First-principles data

- anatase TiO2 co-doped with 2 Y substituting for Ti and 2 interstitial H per 8 formula units, stress-free P1 cell, most stable atomic arrangement found, axes from the ideal anatase lattice (a ≤ b), evaluated for a single domain at 0 K with strain clamped: LDA (remark: the same calculation in r2SCAN+rVV10 missed its lab check; the anatase cell is partly reconstructed) ⟨εs⟩ 36.1, a-axis static dielectric constant 42.1, b-axis static dielectric constant 32.6, c-axis static dielectric constant 33.6
- Sr3Hf2O7 in the Ruddlesden-Popper structure, (001)-oriented film under -2% biaxial strain, space group C2/c, axes of the ideal Ruddlesden-Popper cell with a ≤ b, single domain, 0 K, constant strain: LDA (remark: not checked against measurements) ⟨εs⟩ 25.6, total (electronic + ionic) out-of-plane dielectric constant 16.7, a-axis static dielectric constant 30.0, b-axis static dielectric constant 30.0, c-axis static dielectric constant 16.6
- Gd-doped polar orthorhombic ZrO2 (Pca2₁) with Gd on 6.25% of cation sites and charge-compensating vacancies on 1.56% of O sites, (111) film, equibiaxial strain -2%, one SQS realization, cell contents Zr30Gd2O63: r²SCAN+rVV10 (remark: not checked against measurements; the polar phase is strongly distorted) mean static k value at fixed strain 30.1, static relative permittivity εr along the film normal at constant strain 30.3, mean optical dielectric constant 4.99, static dielectric tensor component ε11 at fixed strain, with 1 along the long axis a 21.8, κ along b (static, fixed strain) 29.4, static dielectric constant along the polar c axis at fixed strain 39.0
- monoclinic (P21/c) Hf0.5Zr0.5O2 with La on 6.25% of the cation sites, Ge on 3.12% of the cation sites and compensating vacancies on 1.56% of the O sites, stress-free, one quasi-random Zr15Hf14La2GeO63 cell: HSE06 mean static k value at fixed strain 19.5, smallest principal static relative permittivity, strain-clamped 16.7, middle principal static relative permittivity at fixed strain 20.3, greatest principal value of the static relative permittivity tensor at zero strain change 21.6